Computed values

Calculations on wurtzite HgTe with r2SCAN+rVV10 yield a ρ_calc of 7.84 g/cm^3, a decomposition energy ΔE_d (compound minus competing phases) of 8 meV/atom, a cohesive energy (E_coh) of 1.78 eV atom⁻¹ and a D(E_F) of 0.00 per eV per atom. In the lab, HgTe (F-43m) shows a cohesive energy of 1.6 eV per atom (298 K). In the lab, HgTe (zincblende, F-43m) shows a density of 8.07 g/cm³.
Calculations on SnAu2Sb (Pmn2_1) with DFT (r2SCAN) yield an average volume per atom of 24 Å³/atom.
Calculations on Li3Ti4O8 (Cm) with DFT (r2SCAN) (remark: the magnetic order is undecided) yield a largest atomic magnetic moment of 0.15 μ_B, a volume magnetization μ_0M of 0.03 T, a magnitude of the spin polarization at the Fermi level of 0.00 % and a magnetic energy difference ΔE = E_other − E_FM (lowest-energy other order) of 2 meV per magnetic atom.
Calculations on Nb2BaRa2O8 (C2/c) with DFT (r2SCAN) yield a ρ_calc of 6.33 g/cm^3, a decomposition energy ΔE_d (compound minus competing phases) of 15 meV/atom and a cohesive energy (E_coh) of 6.23 eV atom⁻¹.
With perturbation theory (r2SCAN), we obtain for Hg2AsP3 (Pc) (temperature: 600, bands: hse06, carriers: holes, doping: 19) an AMSET input high-frequency relative permittivity of 12.3.
With r2SCAN+rVV10, we obtain for Cd4SiAs4(101) surface (P2_1) a specific surface energy of 0.5 J/m².
With DFT (r2SCAN), we obtain for CuCo2Hf2MgSb3 (P3m1) a ρ_calc of 9.16 g/cm^3, a decomposition energy ΔE_d (compound minus competing phases) of 42 meV/atom and a cohesive energy (E_coh) of 4.47 eV atom⁻¹.
With hybrid DFT (HSE06), we obtain for Nb3O7F (Pmmn) a magnetic moment per atom of 0.0 μ_B/atom.
With derived from AMSET without the carriers' screening of phonons (r2SCAN's bands fitted to HSE06's, with spin-orbit coupling), and from the phonons' Boltzmann equation (r2SCAN+rVV10), we obtain for Au3SbS3 (R3c) (temperature: 600, bands: hse06, carriers: electrons, doping: 19) a maximum n-type thermoelectric figure of merit at 600 K (κ_L scaled from 300 K) of 1.83.
With DFT (r2SCAN), we obtain for Fe3MnSi4 (R3) a formation energy of -0.3 eV atom⁻¹.
With hybrid DFT (HSE06), we obtain for BiLa2NaSe2 (P-3m1) a calculated minimum vertical gap between the valence and conduction bands of 1.02 eV.
With DFT (r2SCAN), we obtain for MnP-type PtSi a magnetic moment per atom of 0.0 μ_B/atom.
Calculations on Ga2BeO4 (R-3) with r2SCAN, Reuss's bound at 300 K yield a bulk modulus in the Reuss approximation at room temperature from the r2SCAN meta-GGA of 156.0 GPa.
With phonons at Γ and the response to a field (r2SCAN+rVV10), we obtain for Ta2Au3Cu3Te8 (R3m) (temperature: 900, bands: hse06, carriers: electrons, doping: 19) a static permittivity entered in the AMSET transport calculation of 9.9 and an effective polar phonon energy of 12 meV.
Calculations on Nb2Be17 (R-3m) with DFT-PBEsol yield a shear modulus of 156 GPa and an elastic modulus (E) of 344 GPa. Experimentally, it has a shear modulus of 143 GPa (hR19) and a Young's modulus of 320 GPa (hR19).
Calculations on Ba3Si4H2 (C2/c) with hybrid DFT (HSE06) yield a calculated electronic band gap of 1.3 eV.